| Formula | System | Method | ΔE_mix vs. isostructural 2D TiSnS₂Se₂ and 2D ZrSnS₂Se₂ [meV per atom] |
|---|---|---|---|
| ZrTiSn₂S₄Se₄ | 2D sheet | PET-OMat-S (machine-learned potential) | 2.863 |